Simulation summary

| Crystal | Symmetry | System | Theory | Remark | Electron band mass [m_e] |
|---|---|---|---|---|---|
| CaGaScN2 | R3m | - | DFT (PBEsol) | doubtful | 0.90 |
| BaPbSn2O6 | Amm2 | - | DFT (PBEsol) | - | 0.35 |
| ScIn3O6 | R3 | uniaxial strain ∥ [11-20]: -1% | DFT-LDA | - | 0.28 |
| InAlO3 | R32 | -2.25% biaxial strain in the (11-20) plane, other dimensions held | DFT (PBE) | - | 0.27 |